DFT results

CaZn2NSb (Pmmm) (at 4.5 GPa) was studied in DFT (PBEsol), where its longest distance from Ca to its first shell of neighbours equals 2.431 Å and its change in volume equals -5.045 %. Within DFT (PBEsol), orthorhombic CaTiO3 (Pnma) (-0.5% uniaxial strain along [001]) is found to have a longest distance from Ca to its first shell of neighbours of 2.650 Å and a mean transverse strain of 0.142 %. Within DFT (PBE), BaCaAl7Ga (P2) (-2% biaxial strain in the (010) plane) is found to have a longest distance from Ca to its first shell of neighbours of 3.558 Å and a strain normal to the (010) plane of 1.753 %. Within r2SCAN meta-GGA, CaZn2Cu3 (Cmmm) (+3% uniaxial strain along [100]) is found to have a longest distance from Ca to its first shell of neighbours of 3.365 Å and a mean transverse strain of -0.777 %. orthorhombic CaMgHfGe2 (Cmmm) (biaxial ε∥ = -1%, (001) plane) was studied in DFT (PBEsol), where its longest distance from Ca to its first shell of neighbours equals 3.250 Å and its strain normal to the (001) plane equals 0.731 %. monoclinic CaZrPd4P4 (C2/m) (biaxial ε∥ = +1%, (100) plane) was studied in r2SCAN meta-GGA, where its longest distance from Ca to its first shell of neighbours equals 3.203 Å and its strain normal to the (100) plane equals -1.115 %. Within DFT (PBEsol), orthorhombic calcium ruthenium trioxide (CaRuO3) (Pnma) (uniaxial strain ε = +0.8% along [100]) is found to have a longest distance from Ca to its first shell of neighbours of 2.644 Å and a mean transverse strain of -0.334 %. Within DFT (PBEsol), monoclinic calcium orthosilicate (Ca2SiO4) (P21/c) (uniaxial strain ε = -4.5% along [100]) is found to have a longest distance from Ca to its first shell of neighbours of 2.635 Å and a mean transverse strain of 1.569 %. orthorhombic Ca2SrTi3O9 (Amm2) was studied in DFT (PBEsol), where its longest distance from Ca to its first shell of neighbours equals 2.778 Å. Ca2Cu (Pnma) (+3.6% uniaxial strain along [100]) was studied in DFT (PBEsol), where its longest distance from Ca to its first shell of neighbours equals 3.459 Å. Within DFT (PBE), orthorhombic CaMgF4 (Cmmm) is found to have a longest distance from Ca to its first shell of neighbours of 2.286 Å. Within DFT (PBEsol), anhydrite (anhydrous calcium sulfate) (biaxial ε∥ = +0.5%, (100) plane) is found to have a longest distance from Ca to its first shell of neighbours of 2.550 Å and a strain normal to the (100) plane of -0.186 %. orthorhombic Ca2In (Pnma) was studied in DFT (PBEsol), where its longest distance from Ca to its first shell of neighbours equals 3.891 Å. collinsite (Ca2MgH4P2O10) (biaxial ε∥ = +2%, (001) plane) was studied in DFT (PBEsol), where its longest distance from Ca to its first shell of neighbours equals 2.759 Å and its strain normal to the (001) plane equals -1.222 %. post-perovskite calcium iridate (biaxial ε∥ = +1%, (001) plane) was studied in DFT (PBE), where its longest distance from Ca to its first shell of neighbours equals 2.534 Å and its strain normal to the (001) plane equals -0.557 %. CaSn (Cmcm) (-1% uniaxial strain along [001]) was studied in DFT (PBE), where its longest distance from Ca to its first shell of neighbours equals 3.806 Å and its mean transverse strain equals 0.261 %. monoclinic calcium metavanadate (CaV2O6) (C2/m) (pressurized to 1.5 GPa) was studied in DFT (PBE), where its longest distance from Ca to its first shell of neighbours equals 2.360 Å and its change in volume equals -8.603 %. CaCoSi2O6 (C2/c) (+2% uniaxial strain along [010]) was studied in DFT (PBEsol) (remark: doubtful), where its longest distance from Ca to its first shell of neighbours equals 2.671 Å.